DFT (r2SCAN) gives RbKGa<sub>3</sub> in No. 139 a crystal density of 3.90 g/cm³, an energy above the lowest-energy combination of other phases of 6 meV atom⁻¹ and an atomization energy per atom of 2.24 eV per atom.
DFT (PBE) predicts that defect chalcopyrite Hg<sub>2</sub>GeSe<sub>4</sub> in No. 82 has a crystal density of 6.64 g/cm³, an energy above the lowest-energy combination of other phases of -4 meV atom⁻¹ and an atomization energy per atom of 2.32 eV per atom. Experimentally, it has a density of 7.09 g/cm³ (tetragonal, low-temperature modification, direct experimental density, not X-ray).
DFT (r2SCAN) gives ZnTc2O6 in P42/mnm a crystal density of 6.10 g/cm³ and an atomization energy per atom of 5.02 eV per atom.
DFT (r2SCAN) predicts that silver antimony sulfide in No. 9 has a crystal density of 5.28 g/cm³, an energy above the lowest-energy combination of other phases of 51 meV atom⁻¹ and an atomization energy per atom of 3.04 eV per atom. When it is measured, the density is 5.25 g/cm³ (miargyrite, directly measured).
r²SCAN+rVV10 predicts that SrPb<sub>3</sub> in No. 221 has a crystal density of 9.62 g/cm³, an energy above the lowest-energy combination of other phases of -54 meV atom⁻¹, an atomization energy per atom of 3.27 eV per atom and a N(E<sub>F</sub>) of 0.24 per eV per atom.
r²SCAN+D4 predicts that AgYOS in P4/nmm has a crystal density of 6.01 g/cm³ and an energy above the lowest-energy combination of other phases of 68 meV atom⁻¹.
DFT (r2SCAN) gives Hf<sub>3</sub>Ta<sub>2</sub>Ge<sub>3</sub>C in No. 193 a crystal density of 12.97 g/cm³, an energy above the lowest-energy combination of other phases of -61 meV atom⁻¹, an atomization energy per atom of 6.84 eV per atom and a N(E<sub>F</sub>) of 0.11 per eV per atom.
DFT (PBE) predicts that Y<sub>2</sub>InGe<sub>2</sub> in No. 127 has a crystal density of 6.28 g/cm³, an energy above the lowest-energy combination of other phases of 7 meV atom⁻¹, an atomization energy per atom of 4.36 eV per atom and a N(E<sub>F</sub>) of 0.47 per eV per atom.
r²SCAN+U gives Cd<sub>2</sub>CoO<sub>4</sub> in No. 70 a crystal density of 6.18 g/cm³ and an energy above the lowest-energy combination of other phases of 146 meV atom⁻¹.
r²SCAN+rVV10 predicts that beta-potassium ditelluride has a crystal density of 3.41 g/cm³ and an atomization energy per atom of 2.71 eV per atom.
DFT (PBEsol) gives PaN2 in Fddd a crystal density of 10.92 g/cm³.
DFT (r2SCAN) gives Ga2O(SO4)F2 in Cc a crystal density of 4.24 g/cm³ and an atomization energy per atom of 4.43 eV per atom.
DFT (r2SCAN) predicts that Ir<sub>2</sub>CuBe<sub>3</sub> in No. 164 has a crystal density of 12.69 g/cm³, an atomization energy per atom of 5.43 eV per atom and a N(E<sub>F</sub>) of 0.18 per eV per atom.
r²SCAN+U predicts that Tl<sub>2</sub>MnPdF<sub>6</sub> in No. 123 has a crystal density of 7.31 g/cm³ and an energy above the lowest-energy combination of other phases of 17 meV atom⁻¹.
DFT (r2SCAN) gives Lu<sub>2</sub>NbO<sub>5</sub>(OH) in No. 2 a crystal density of 8.03 g/cm³, an energy above the lowest-energy combination of other phases of 29 meV atom⁻¹ and an atomization energy per atom of 6.61 eV per atom.
DFT (r2SCAN) gives EuPt<sub>3</sub>Cu<sub>2</sub> in No. 191 a crystal density of 13.95 g/cm³, an energy above the lowest-energy combination of other phases of -7 meV atom⁻¹, an atomization energy per atom of 5.13 eV per atom and a N(E<sub>F</sub>) of 0.78 per eV per atom.
DFT (r2SCAN) predicts that triclinic Mn<sub>4</sub>Al<sub>11</sub> (NM calculation) has a crystal density of 4.19 g/cm³, an atomization energy per atom of 3.66 eV per atom and a N(E<sub>F</sub>) of 0.427 per eV per atom.
DFT (r2SCAN) predicts that Mg(BF<sub>4</sub>)I in No. 138 has a crystal density of 3.27 g/cm³ and an atomization energy per atom of 4.63 eV per atom.
DFT (r2SCAN) predicts that SrCo<sub>2</sub>BeSi in No. 107 has a crystal density of 4.94 g/cm³, an energy above the lowest-energy combination of other phases of 248 meV atom⁻¹, an atomization energy per atom of 4.09 eV per atom and a N(E<sub>F</sub>) of 0.14 per eV per atom.
DFT (r2SCAN) gives Fe4CoRhIr2 in R-3m a crystal density of 12.19 g/cm³, an energy above the lowest-energy combination of other phases of 25 meV atom⁻¹, an atomization energy per atom of 5.57 eV per atom and a N(E<sub>F</sub>) of 0.79 per eV per atom.
r²SCAN+rVV10 predicts that talc (Mg<sub>3</sub>Si<sub>4</sub>O<sub>10</sub>(OH)<sub>2</sub>) in No. 2 has a crystal density of 2.84 g/cm³, an energy above the lowest-energy combination of other phases of -16 meV atom⁻¹ and an atomization energy per atom of 5.87 eV per atom. In experiments on it, the density is 2.75 g/cm³ (talc, specific gravity of mineral).
DFT (PBE) gives Cs<sub>2</sub>MnP<sub>2</sub> in No. 72 a crystal density of 3.80 g/cm³, an energy above the lowest-energy combination of other phases of 43 meV atom⁻¹, an atomization energy per atom of 2.85 eV per atom and a N(E<sub>F</sub>) of 0.71 per eV per atom.
DFT (PBE) gives NaCoCl3 in Cc a crystal density of 2.06 g/cm³ and an atomization energy per atom of 3.16 eV per atom.
DFT (r2SCAN) predicts that FeCo2Be in P4/mmm has a crystal density of 7.46 g/cm³, an energy above the lowest-energy combination of other phases of 44 meV atom⁻¹, an atomization energy per atom of 4.63 eV per atom and a N(E<sub>F</sub>) of 0.39 per eV per atom.
DFT (r2SCAN) gives Hf<sub>3</sub>Se in No. 82 a crystal density of 12.78 g/cm³, an energy above the lowest-energy combination of other phases of 77 meV atom⁻¹, an atomization energy per atom of 6.03 eV per atom and a N(E<sub>F</sub>) of 0.61 per eV per atom.
r²SCAN+rVV10 predicts that LiMn<sub>2</sub>VO<sub>6</sub> in No. 146 has a crystal density of 4.61 g/cm³, an energy above the lowest-energy combination of other phases of 26 meV atom⁻¹ and an atomization energy per atom of 5.39 eV per atom.
DFT (r2SCAN) predicts that SrW<sub>2</sub>O<sub>7</sub> in No. 139 has a crystal density of 7.48 g/cm³, an energy above the lowest-energy combination of other phases of 151 meV atom⁻¹ and an atomization energy per atom of 6.27 eV per atom.
r²SCAN+rVV10 predicts that CsHg<sub>2</sub>Se<sub>3</sub> in No. 5 has a crystal density of 6.49 g/cm³, an energy above the lowest-energy combination of other phases of 53 meV atom⁻¹ and an atomization energy per atom of 2.28 eV per atom.
DFT (r2SCAN) predicts that CmCuPO in No. 129 has a crystal density of 9.37 g/cm³, an energy above the lowest-energy combination of other phases of 18 meV atom⁻¹, an atomization energy per atom of 5.30 eV per atom and a N(E<sub>F</sub>) of 0.37 per eV per atom.
DFT (r2SCAN) gives KFeAs in No. 129 a crystal density of 4.08 g/cm³, an energy above the lowest-energy combination of other phases of 17 meV atom⁻¹ and an atomization energy per atom of 3.17 eV per atom.
DFT (r2SCAN) predicts that CrRuAs in No. 62 has a crystal density of 8.50 g/cm³, an atomization energy per atom of 4.52 eV per atom and a N(E<sub>F</sub>) of 0.033 per eV per atom.
DFT (r2SCAN) predicts that FeCr<sub>3</sub>S<sub>6</sub> in No. 141 has a crystal density of 3.67 g/cm³, an energy above the lowest-energy combination of other phases of 11 meV atom⁻¹ and an atomization energy per atom of 4.20 eV per atom.